DFT results

AlVO4 (Cmm2) by r²SCAN+rVV10 → calculated bandgap 1.9 eV